Computed values

According to HSE06 ΔSCF on r²SCAN+rVV10 geometries, an N atom (bonded to H and 2 C, and to Hf of the surface; donating an H bond to F) of intact adsorbed HNMe2 on amorphous HfO₂ with 6.7 F atoms/nm² (adsorbate coverage of 0.84 per nm²) (remark: its lab check passed, but had no case like this; one small patch, and a learned potential made the glass; the surface is metastable, as it has a lower form; a bond of the surface opens) has a core-level N 1s binding energy (from the vacuum level of the adsorbate-free surface, calibrated to one measured line) of 405.86 eV.

According to PBEsol ΔSCF on r²SCAN+rVV10 geometries, a surface N atom (bonded to 5 Ti, and to Ta of the adsorbate; 0.1 Å above the adsorbate-free surface's top heavy atom) beside the adsorbed product of the step Ta(NtBu)(NEt2)3 → Ta(NtBu)(NEt2)2* + NEt2* on bare TiN(100) (coverage 0.86 per nm²) (remark: its lab check passed, but had no case like this; the product may have lower forms) has a core-level N 1s binding energy (from the Fermi level, calibrated to one measured line) of 397.94 eV and a core-level N 1s binding-energy shift (relative to the substrate's own line) of 0.51 eV.

At the HSE06 ΔSCF on r²SCAN+rVV10 geometries level, an N atom (in C8H26HfN4; bonded to H, 2 C and Hf) of reacted Hf(NMe2)4 (turned into C8H26HfN4 (with H2 from the slab, on O)) on hydroxylated m-ZrO₂(001) at a bridging OH coverage of 7.5 nm⁻² (adsorbate coverage of 0.93 per nm²) (remark: its lab check passed, but had no case like this; other products may be lower) shows a core-level N 1s binding energy (from the vacuum level of the adsorbate-free surface, calibrated to one measured line) of 405.40 eV.